First-principles data

Crystal & System & Functional & Remark & Result \\
\hline
F/NH-terminated β-Si3N4(0001) (6.0 F/nm², 6.0 NH/nm²) & etch step (*N)2SiF2 + HF(g) → (*N)SiF3 + *NH (HF breaking the Si-N back bond; once the site has reacted with 1 HF; the site also has a dative bond to *NH2), computational cell spanning 1.50 nm² in the surface plane & RPBE//r2SCAN+rVV10 & r2SCAN+rVV10 missed its lab check on barriers & transition-state energy (relative to the separated reactants) 1.25 eV \\
Al-terminated RuAl(100) with an adlayer of OH & 1.07 nm² of surface per periodic cell & RPBE//rev-vdW-DF2 & not checked against measurements & mean formation energy per adsorbate (0.9 per nm², against H2O(g) and H2(g)) -1.06 eV; mean formation energy per adsorbate (3.7 per nm², against H2O(g) and H2(g)) -1.19 eV; mean formation energy per adsorbate (5.6 per nm², against H2O(g) and H2(g)) -1.19 eV; mean formation energy per adsorbate (7.4 per nm², against H2O(g) and H2(g)) -1.07 eV; mean formation energy per adsorbate (14.9 per nm², against H2O(g) and H2(g)) -0.68 eV \\
the gas-phase reaction Co(MeCp)(CO)2 → Co(CO)2 + MeCp & - & CCSD(T)//PBE0-D3(BJ) & not checked against measurements; a large T1 diagnostic & bond dissociation enthalpy at 298 K 393.7 kJ/mol \\
amorphous TiO2 with 4.1 OH per nm² & reaction O-[C5H13O2Si]* + HfCl4 → O-HfCl3* + [C5H13O2Si]Cl* at a full inhibitor layer of trimethoxy(propyl)silane (bound by Si(nPr)(OMe)3 + H* → SiC5H13O2* + CH4O; 2.0 per nm²), less one molecule per cell,, 1.46 nm² cell & rev-vdW-DF2//r2SCAN+rVV10 & not checked against measurements; one patch of a glass that a learned potential made; other bonds change too & reaction energy (from the separated reactants to the adsorbed products) -0.45 eV \\